Simulation summary

| crystal | symmetry | theory | modulus of rigidity [GPa] | Young's modulus E [GPa] |
|---|---|---|---|---|
| KNa10Al11O22 | Cm | r2SCAN | 47 | 119 |